Calculated properties

Task: estimate the DFT-r2SCAN result for RbNbO3 (R3m).
Answer: ΔEf -2.7 eV atom⁻¹

Q: What does DFT-r2SCAN give for fcc Pb?
A: The ΔEf is 0.0 eV atom⁻¹.

Task: estimate the DFT-r2SCAN result for ordered Ga0.25Al0.75N (I-42m).
Answer: ΔEf -1.4 eV atom⁻¹